1. PdCsH (space group Cmcm, #63): r²SCAN+rVV10 E_hull 0.0 meV/atom, cohesive energy 2.80 eV per atom, calculated density 5.22 g/cm³
2. Cu3P2O8 (space group R3, #146): r²SCAN+U d_NN(P–O) 1.47 Å, d_NN(Cu–O) 1.91 Å
3. trirutile CoSb2O6: r²SCAN+U shifted to the HSE06 gap RI at 589 nm (polarization ⊥ c) 2.05, refractive index at 589 nm for light polarized along c 2.14
4. Pd2EuAs2 (space group I4/mmm, #139): r²SCAN+U average spin moment per Eu atom including induced moments 7.01 μ_B
5. rhombohedral Co7La2: r2SCAN plasma frequency ω_p 2.30 eV, root mean square (RMS) electron velocity on the Fermi surface 1.87 ×10⁵ m/s, electrical resistivity times electron MFP 22.0 ×10⁻¹⁶ Ω m², minimum plasma frequency 1.65 eV, Drude plasma energy (maximum over directions) 2.56 eV, ρ_0λ along the best axis 17.7 ×10⁻¹⁶ Ω m²
6. HgCs2F6 (space group P63mc, #186): r2SCAN theoretical VBM–CBM gap 1.3 eV
7. Rh3EuC (space group Pm-3m, #221): r2SCAN heat of formation -0.3 eV per atom
8. Ga2RhY6 (space group P-62m, #189): r2SCAN unscreened Drude ħω_p 1.62 eV, minimum unscreened plasma energy over polarizations 1.45 eV, lowest plasmon frequency 13.01 eV, Q_LSP (−ε′/ε″) at 633 nm 0.04, percentage of solar radiation absorbed by an opaque slab 45 %, visible light transmittance of a 10 nm film 35 %